{"formula": "double perovskite La2MgIrO6", "xc": "r2SCAN", "spin polarisation of a current along its best direction [%]": 0.0, "largest altermagnetic splitting [eV]": 0.00, "mean altermagnetic splitting [eV]": 0.000, "lead of the best altermagnetic order over the best other [meV per magnetic atom]": -7.3}